1. caesium calcium iodide (Cmcm, #63): GGA-PBEsol static dielectric constant 6.9
2. AlCu₂Mg₈Zn (P422, #89), uniaxial [001] strain of -1%: SevenNet-l3i5 (machine-learned potential) energy relative to the unstrained cell 0.401 meV/atom, uniaxial stress, positive in tension -0.670 GPa